the reaction CH3OH* → CH2OH* + H* on Mo(110) precovered with 1.7 C6H6 per nm², 1.75 nm² cell
functional: r2SCAN+rVV10//rev-vdW-DF2
remark: not checked against measurements
reaction energy (each species adsorbed separately): -0.70 eV

elementary step *MoO(OH)Br₂ → *MoO₂Br₂ + *H on tetragonal-phase MoSi₂(110) with mixed Mo/Si termination
functional: optB88-vdW//rev-vdW-DF2
remark: this method puts whole depositions too far uphill
reaction energy (each species adsorbed separately): -0.04 eV

amorphous SiO₂ with 4.1×10¹⁴ OH/cm², reaction O-H* + O-GeI3* → (O)2GeI2* + HI (later ligand exchange; following O-H* + GeI4 → O-GeI3* + HI; the grafted Ge is bonded to one O of the surface), 1.45 nm² supercell
functional: ωB97M-V//r2SCAN+rVV10 with a CCSD(T) cluster correction
remark: not checked against measurements; one patch of a glass that a learned potential made
reaction energy (to the separated products): 0.99 eV
reaction energy (to the adsorbed products, before desorption): 0.63 eV
desorption energy of the gaseous product: 0.35 eV

hydroxylated α-Al2O3(0001), with 15.3 bridging OH per nm², reaction O-H* + VOCl3 → O-VOCl2* + HCl (first ligand exchange), 1.37 nm² cell
functional: RPBE//r2SCAN+rVV10
remark: not checked against measurements
reaction energy (from the separated reactants to the separated products): 0.32 eV
reaction energy (from the separated reactants to the separated products, at the best site found): 0.09 eV
reaction energy (from the separated reactants to the adsorbed products, before desorption): 0.23 eV
desorption energy of the gaseous product: 0.08 eV